Calculated properties

Crystal & Space group & Case & Theory & Remark & Result \\
\hline
the reaction MoOCl4* + Al* → MoOCl3* + AlCl* on Mo(321) precovered with 5.4 Al per nm² & - & 1.11 nm² cell & rev-vdW-DF2 & this method missed its lab check on clean surfaces' barriers; the clean surface's value is doubtful; only an estimate, as no saddle converged & coverage-induced shift of the transition-state energy from its clean-surface value, both relative to the gas phase 2.51 eV \\
hydroxylated α-Al2O3(0001), with 15.3 bridging OH per nm² & - & reaction OH* + H2O2 → OOH* + H2O (surface group's replacement), slab area 1.37 nm² per cell & r2SCAN+rVV10 & not checked against measurements & adsorption energy prior to reaction (negative values indicate binding) -0.82 eV; reaction energy ΔE at the best site sampled, with reactants and products at infinite separation -0.36 eV \\
C_O + H near the interface of amorphous Al2O3 on amorphous InGa3Zn2O8 & - & z = 1.8 Å into amorphous InGa3Zn2O8, with z = 0 at interface 1 & r²SCAN & one site in one model; one charge is only metastable; the glass itself may hold the carrier; includes a wider rearrangement of the stack; its depth differs with its charge; the same calculation in HSE06 missed its lab check & E(+1/0) − EV, with EV of amorphous InGa3Zn2O8 1.76 eV \\
Ir adatom on free-standing h-BN monolayer containing a four-atom nanopore (one N and its three nearest neighbours) with one H attached to each of its 6 rim atoms & - & - & r2SCAN+rVV10 & not checked against measurements & through-plane migration barrier across the sheet from the landing site 0.45 eV \\
amorphous ternary oxide containing indium and gallium in a mole ratio of 1 to 1 & - & O atom (neighbours In at 2.04 Å (which has 5 O), In at 2.05 Å (6 O), In at 2.16 Å (5 O)), no defects, quench #6, broadening = 1 eV, energy calibrated to expt. ZnO peak & LAK with a full core hole on r2SCAN geometries & such values missed their lab check; a learned potential made the glass & leading-edge position of the O K-edge XAS at σ_abs = 0.25 Mb 531.30 eV; center of mass of the O K-edge XAS spectrum between 528 and 548 eV 538.63 eV; location of the 1st of 5 maxima in the O K-edge absorption cross-section 532.9 eV; O K-edge absorption peak energy (2nd of 5 peaks) 535.0 eV; O K-edge absorption peak energy (3rd of 5 peaks) 537.0 eV; photon energy of the 4th of 5 absorption maxima at the oxygen K edge 540.5 eV \\
periclase (MgO) & - & Re_Mg defect, net charge -1 e & r²SCAN & such values missed their lab check & O 1s binding-energy shift from the defect-free crystal in the initial-state approximation (average of 6 atoms 2.3 Å from the defect center) -0.33 eV; O 1s binding-energy shift from the defect-free crystal in the initial-state approximation (average of 2 atoms 4.7 Å from the defect center) -0.35 eV \\
LaCl3 (10-10) & - & reaction La* + 3 Cl* + 2 CH3COOH(g) → La vacancy + LaCl(CH3COO)2(g) + 2 HCl(g) at a top La atom (originally bonded to 8 Cl), 1.96 nm^2 surface supercell & ωB97M-V//r2SCAN+rVV10 & r2SCAN+rVV10 missed its lab check on which materials etch & overall reaction energy per atom removed 4.93 eV \\
one Zr adatom at the triangular-microfaceted B step of the Pt(111) surface & - & - & transition-state theory on RPBE with PBEsol's prefactor & the same calculation in r2SCAN+rVV10 missed its lab check on barriers; the adatom is metastable, as it's lower once it enters or rearranges the surface; only a scale, as the barrier is under 3 kT & Γ_hop per path on the terrace at 400 °C 1.6e+11 s⁻¹ \\
reactant complex of the gas-phase abstraction Ru(EtCp)2 + F → Ru(cyclo[C(CHCH3)CHCHCHCH])(EtCp) + HF & - & spin doublet & r2SCAN-D4//ωB97X-D3(BJ) & not checked against measurements & relative enthalpy ΔH at 298 K (isolated reactants taken as zero) -202.6 kJ mol⁻¹ \\
initially bare Si(100), with buckled dimers (p(2×2)), after adding 10.2 Cl per nm² & - & one impact of a neutral 25 eV Kr atom, incident along the normal, on a line that passes 1.55 Å from Cl 0.7 Å below the top and 1.81 Å from Cl 1.9 Å below the top, slab at 0 K, depths below the host's highest atom, negative above it & r2SCAN molecular dynamics & one trajectory, not a mean & potential energy change ΔV at 1.3 fs along the trajectory -0.03 eV; potential energy change ΔV at 9.8 fs along the trajectory 0.04 eV; potential energy change ΔV at 18.4 fs along the trajectory 0.57 eV; potential energy change ΔV at 27.2 fs along the trajectory 2.63 eV; potential energy change ΔV at 34.7 fs along the trajectory 4.69 eV; potential energy change ΔV at 36.7 fs along the trajectory 4.87 eV \\
ZnF2(110) & - & reaction Zn(CH3COO)* + F* → Zn vacancy + ZnF(CH3COO)(g) at a top Zn atom (originally bonded to 5 F), 1.65 nm² cell & rev-vdW-DF2//r2SCAN+rVV10 & not checked against measurements & E_des of the etch product 3.57 eV \\
the reaction Ir(C2H4)2(Cp)* → Ir(C2H4)(Cp)* + C2H4* on Ir(111) precovered with 1.2 (Cp) per nm² & - & 1.61 nm² cell & optB88-vdW//rev-vdW-DF2 & the same calculation in rev-vdW-DF2 missed its lab check on clean surfaces' barriers; no saddle was found on the path & activation energy along the proposed path, from the adsorbed reactant 1.58 eV; peak energy of the proposed reaction pathway with respect to the gaseous reactant 0.54 eV \\
hydroxylated β-Ga2O3(010) surface (5.8 terminal OH nm⁻², 5.8 bridging OH nm⁻²) & - & reaction O-H* + WF6 → O-WF5* + HF (first ligand exchange), periodic surface cell, 1.37 nm² & r2SCAN+rVV10 & - & d_W-O (new bond, final state) 1.79 Å \\
the reaction CH3NH* → CH2NH* + H* on Al-terminated Ni2Al3(10-11) & - & - & r2SCAN+rVV10//rev-vdW-DF2 & the same calculation in rev-vdW-DF2 missed its lab check; the barrier may be too low, as DFT didn't follow the whole path & Ea from the adsorbed reactant 1.42 eV \\
cubic GaAs & - & As_Ga–Be_Ga center, charge 0, spin 1/2, about Cs symmetry, nucleus: As with 1 Be at 2.29 Å, 2 Ga at 2.47 Å and 1 As at 2.54 Å, 4.31 Å from the atom with the most spin & DD-PBE0 on HSE06 geometries & - & quadrupole coupling constant e²qQ/h of ⁷⁵As 144 MHz; ∫(ρ↑ − ρ↓) dV over the atom's Voronoi cell 0.163 electrons \\
sinoite (Si2ON2) & - & P_N defect & DD-RSH-CAM & this charge state isn't settled & shortest P–Si bond length, q = -4 2.14 Å; off-center displacement of P (charge state -4) 2.34 Å \\
rutile TiO2 & P4_2/mnm & Ru_Ti defect, net magnetization 1 μB (q = -1), 0 μB (q = -2) & r²SCAN & depends on the cell's size; such barriers missed their lab check, and real ones can be far lower & classical barrier for electron capture at charge state -1 (configuration-coordinate diagram) 0.00 eV; Marcus barrier for conduction-band electron capture by the -1 charge state 0.00 eV \\
HfSiO4 & I41/amd & Si on Hf's site, net spin 1 μB at charge -1 and 0 μB at charge -2 & HSE06 + one-dimensional multiphonon theory & the repulsion is overstated; such values missed their lab check badly, and real capture can be far faster & electron capture cross section by direct multiphonon emission at 300 K for the defect in charge state -1 9.2e-20 cm²; electron capture cross section by direct multiphonon emission at 150 K for the defect in charge state -1 5.1e-21 cm²; electron capture cross section by direct multiphonon emission at 450 K for the defect in charge state -1 3.5e-19 cm²; direct multiphonon rate coefficient for electron capture at T = 300 K into the defect with initial charge q = -1 4.3e-13 cm³/s; local Arrhenius activation energy of the electron-capture cross-section σn at about 300 K, trap charge -1 before capture 0.09 eV \\
Cu & Fm-3m & atomic bromine adsorbed on the (100) surface, surface: vicinal (9 -1 1) (no reconstruction), step-edge direction: [011], terrace width: 11.4 Å, coverage: 1 Br per 7.6 Å of step, adsorption site: step, coordination: 2 step-edge Cu & r2SCAN+rVV10 on rescaled PBEsol geometries & not checked against measurements & ΔE vs. lowest-energy terrace site -0.03 eV \\
extra Ag atom in amorphous hydrogenated SiC (SiC:H) containing 42% H & - & charge state q = -1, electron chemical potential at midgap, average over the cells' most stable sites & PBEsol on r2SCAN geometries & not checked against measurements; the glass is a bond-switching model & solution energy relative to bulk Ag 2.02 eV; E_sol vs. isolated Ag atom -1.07 eV \\
alpha-GaN & - & In_Ga–Mg_Ga center, charge 0, spin 1/2, about C1 symmetry, nucleus: Ga with 4 N at 1.91 to 1.96 Å, 1.91 Å from the atom with the most spin, the 3rd highest in isotropic coupling's size of 3 such & HSE & may not be the lowest state of this charge; the cell is far too small for this state; sensitive to the k-mesh & e²qQ/h for ⁶⁹Ga -8.93 MHz; η 0.18; ∫(ρ↑ − ρ↓) dV over the atom's Voronoi cell -0.003 electrons; spin-up minus spin-down s occupation in the atom's PAW sphere -0.002 electrons; p-projected spin magnetization within the atom's PAW sphere -0.002 electrons; d-orbital spin population in the atom's PAW sphere 0.004 electrons \\
Nb-substituted 2H-MoS2 (P63/mmc, 3.12% of Mo replaced, N_Nb = 5.8×10²⁰ cm⁻³) & - & periodically doped bulk layered solid, neutral dopants, cell held at the pristine r2SCAN+rVV10 size and shape, no spin-orbit interaction & HSE06 on r2SCAN+rVV10 geometries & this method missed its lab check & optical m* for p-type carriers 0.773 mₑ; bare plasma energy 1.01 eV \\
polar orthorhombic (Pca21) HfO2 with Ba on 3.12% of the cation sites and Nb on 6.25% of the cation sites & - & stress-free, one quasi-random Hf29Nb2BaO64 cell, uniform polarization reversal with the polar and spacer layers swapping roles & r²SCAN & not checked against measurements & energy of the polarization-reversed state with respect to the starting state, for a fixed dopant arrangement -1.7 meV per formula unit; ferroelectric polarization Ps along c, half of the total reversal 2P_s 51.5 μC/cm2 \\
sphalerite-type ZnS(110) with a 2:1 mix of molecular and dissociated (SH + H) H2S, totaling one molecule per surface Zn & - & band of the S-H stretch of hydrogen-bonded SH2 bonded to Zn (the higher in wavenumber of 2 such; one mode per cell) at the reacting site after the step S-H* + MoO2Cl2 → S-MoO2Cl* + HCl, supercell cross-section 1.2 nm² & r2SCAN+rVV10 & not checked against measurements; the product may have lower forms & IIR per cell (E ⊥ surface) 10 km/mol \\